DFT results

In the lab, undoped CdP2 (phase not stated) shows a band gap of 2.02 eV.
Q: What does r²SCAN give for Co(P) (site 2 of 2) in CdP2 [Pna2_1] (1 in 16)?
A: The calculated largest gap near E_F is 0.417 eV and the calculated energy gap between occupied and unoccupied states is 0.417 eV.

Task: estimate the GGA-PBEsol result for ordered Mg0.5Zn0.5S0.75Te0.25 (010) [Cm] (6.0 Å film).
Answer: ionisation energy 5.8 eV

Task: estimate the PET-OMAD-S (machine-learned potential) result for MoRh3Zn2 [P4/mmm].
Answer: elastic constant C44 133.8 GPa, Poisson's ratio from the Hill-averaged bulk and shear moduli 0.314, aggregate compressional wave velocity V_P 5.481 km/s, polycrystalline transverse sound velocity 2.852 km/s and Debye temperature from elastic constants 398.8 K

Q: What does HISS give for Co3Si2 (10-10) [P-3m1] (9.7 Å film)?
A: The near-Fermi-level density of states (DOS, window half-width ≈ 0.2 eV) is 0.218 states/eV per atom.